First-principles data

- 4H-SiC, silicon-site vanadium neighboring silicon on the carbon site, 4H polytype, charge +2, Cs symmetry, local vibrational mode: the highest of 5, mainly a stretch of C-Si: DFT-r2SCAN (remark: may lie within the host's longitudinal optical band) Δω_harm (²⁸Si→³⁰Si at defect Si) -7.5 cm⁻¹, harmonic wavenumber shift on replacing ¹²C with ¹³C at a neighboring site 1.77 Å from the defect Si atom -21.5 cm⁻¹
- gas-phase reaction Nb(O)Me3 → Nb(O)Me2 + Me: PBE0-D3(BJ) (remark: a structure keeps a stray imaginary mode) Nb-C bond length to the leaving ligand in the reactant 2.152 Å, total Wiberg-Mayer bond order to the leaving ligand 0.88, relaxed force constant of the cleaved bond, before cleavage 210 N/m, net charge on the dissociating ligand in the undissociated reactant from Bader analysis -0.46 e, ΔE_elec for dissociation into unrelaxed fragments 348 kJ mol⁻¹
- cubic ZnS (No. 216), (111) cleavage, cleaved between atomic layers 2.34 Å apart, one surface Zn-terminated and the other S-terminated: DFT-r2SCAN surface broken bond density Db 7.9 per nm², longitudinal stiffness coefficient C_nnnn along the plane normal n 147 GPa
- amorphous SiO2 with 4.1×10¹⁴ OH/cm², reaction O-H* + HfCp(NMe2)3 → O-Hf(NMe2)3* + CpH (HfCp(NMe2)3 = (cyclopentadienyl)tris(dimethylamido)hafnium), 1.45 nm² surface unit cell: r2SCAN+rVV10 (remark: not checked against measurements; includes a surface proton's move; one patch of a glass that a learned potential made; the slab has a lower form) ΔEr for forming the adsorbed products from the non-interacting reactants -1.08 eV, energy of the separated products relative to the separated reactants -0.67 eV, E_des of the gaseous product 0.41 eV
- gas-phase ion-pair formation e⁻ + SiBr(OMe)3 → SiBr(OMe)2⁻ + OCH3⁺ (rearranged) + e⁻: PBE0-D3(BJ)//ωB97X-D3(BJ) (remark: not checked against measurements) thermochemical reaction threshold ΔE(0 K) 10.17 eV
- (0001) surface of β-Si3N4 with OH and NH coverages of 6.0 and 6.0 nm⁻², ordered monolayer of the aminosilane C16H37NSi (O-H* + R-SiMe2(NMe2) → O-SiMe2R* + HNMe2, R = dodecyl), packing density 2 molecules/nm², 1 per supercell: rev-vdW-DF2 (remark: this kind of calculation missed its lab check; such tilts were far too large) cant angle of the chains from the surface normal 67 °
- gaseous IrI3, name: iridium triiodide: ωB97M-V without VV10//ωB97X-D3(BJ) (remark: not checked against measurements; a ground state's spin is unsure) electronic contribution to the mean static polarizability 22.5 Å³
- a shorted capacitor of tetragonal (P4mm) PbTiO3 (001) between RuO2-ended SrRuO3(001) electrodes, 17 cation planes thick, ending in PbO, at -3% biaxial strain, cubic perovskite SrRuO3 strained to fit the film, abrupt single-domain model, at the interface that the polarization points toward: r2SCAN+rVV10 (remark: not checked against measurements) surface density of contacts between the film's Pb and the electrode's Ru 28.3 per nm², minimum d(Pb–Ru) across the interface (film Pb, electrode Ru) 3.25 Å, mean contact distance between the film's lead and the electrode's ruthenium atoms 3.25 Å, surface density of contacts between the film's Pb and the electrode's Sr 7.1 per nm², minimum d(Pb–Sr) across the interface (film Pb, electrode Sr) 4.00 Å, mean contact distance between the film's lead and the electrode's strontium atoms 4.00 Å
- beta-AlNi, aluminum-site copper (Cu_{Al}): RPBE (remark: not checked against measurements) defect relaxation volume -1.4 Å³, rate of change of formation energy with (001) in-plane biaxial tensile strain 9 meV/%, slope of defect formation energy vs. axial tensile strain, uniaxial stress in the [100] direction 3 meV/%
- PbTiO3(001) thin-film capacitor (polar tetragonal P4mm phase) with TiN(001) electrodes at zero bias (short circuit), 17 cation planes thick, ending in PbO, rock-salt TiN strained to fit the film, abrupt single-domain model: RPBE on r2SCAN+rVV10 geometries (remark: the same calculation in HSE06 missed its lab check; the electrode is strained by up to 8.1%; carriers spilled into the film in r2SCAN+rVV10, so barriers and fields reflect a pinned band edge, not the interface) conduction-band offset from the electrode Fermi level (P away from the interface) -0.11 eV, electron Schottky barrier height with polarization pointing toward the interface -0.06 eV, hole Schottky barrier height with polarization pointing away from the interface 1.89 eV, hole barrier Φh at the interface with positive bound polarization charge 1.84 eV
- a free-standing (001) film of 6 cation layers cut from β (C2/m) Ga2O3, indexed on a 12.2 × 3.0 × 5.8 Å cell, at -2% biaxial strain, bare: r2SCAN+rVV10 (remark: not checked against measurements) effective coordination number (ECN) in cation layer 1 from the surface, top and bottom averaged 3.9, effective coordination number (ECN) in cation layer 2 from the surface, top and bottom averaged 4.4, effective coordination number (ECN) in cation layer 3 from the surface, top and bottom averaged 4.9
- single Ru atom adsorbed on Re(0001): transition-state theory on r2SCAN+rVV10 (remark: this method missed its lab check on barriers) adatom hop rate per path along the easy diffusion direction at 25 °C 10000 s⁻¹, adatom hop rate per path along the easy diffusion direction at 100 °C 560000 s⁻¹, adatom hop rate per path along the easy diffusion direction at 250 °C 5.3e+07 s⁻¹, adatom hop rate per path along the easy diffusion direction at 400 °C 6.6e+08 s⁻¹
- the gas-phase dissociative ionization e⁻ + IO → O + I⁺ + 2 e⁻: CCSD(T)//ωB97X-D3(BJ) (remark: not checked against measurements) thermochemical reaction threshold ΔE(0 K) 12.48 eV
- CH3CH2I* dissociation to CH2CH2I* + H* at the (110) surface of tungsten: rev-vdW-DF2 (remark: further bonds break past the saddle) C-H bond length in the transition state (breaking bond) 1.21 Å, absolute value of the transition-state imaginary frequency, frozen slab 70 cm⁻¹, net Bader charge of the adsorbate at the transition state -0.33 e, ZPE correction to Ea,fwd -0.10 eV
- aminated monoclinic HfO2(001), with 3.8 bridging NH2 and 3.8 bridging OH per nm², C atom (bonded to 3 H and C) of intact adsorbed EtSH, coverage 0.95 per nm²: r2SCAN+rVV10 (remark: the surface is metastable, as it has a lower form) bond length d(C-H) 1.09 Å, bond distance R(C–C) 1.52 Å, z coordinate relative to the highest non-hydrogen atom of the slab without adsorbate 2.5 Å
- gaseous AlCl3(NHMe2), name: trichloro(dimethylamine)aluminium: ωB97M-V//ωB97X-D3(BJ) (remark: not checked against measurements; the ion is at best metastable) anion vertical detachment energy 1.48 eV